* InGaAs2(001) with a tantalum disilicide overlayer: r2SCAN with HSE06 band edges (remark: this method failed a lab check: a barrier's change between two contacts on one III–V crystal; this method failed a lab check: a barrier's change between two nitrides or other such compounds on Si or Ge) barrier height ΦBn -0.105 eV, barrier height ΦBp 0.624 eV
* cubic zinc selenide (110) covered by tetragonal Ta2Se(001): r2SCAN+rVV10 shortest film–substrate distance 3.46 Å, interfacial dipole shift -0.127 eV
* Fm-3m ScSb(100) on Fm-3m CrN(100): r2SCAN+rVV10 shortest film–substrate distance 2.27 Å, interfacial dipole shift 0.467 eV
* hexagonal lithium peroxide (0001) covered by orthorhombic Y3Ge4(001): r2SCAN+rVV10 shortest film–substrate distance 1.84 Å, interfacial dipole shift 1.09 eV